Simulation summary

We ran DFT (PBEsol) on Na at the In position in Ga1 In1 O4 Zn1 [R3m, No. 160] (ordered cell, neutral defect) and found that its Na–O distance to the 2 nearest O neighbors is 2.19 Å, its Na–O stretching force constant for the 2 nearest O neighbors is 3.2 eV/Å², its Na–O distance (3rd to 4th nearest O atoms) is 2.26 Å, its Na–O stretching force constant for the 3rd to 4th nearest O atoms is 2.2 eV/Å², its d(Na–O) for the 5th nearest O atom is 2.34 Å and its bond-stretching force constant k between Na and its 5th closest O atom is 1.1 eV/Å².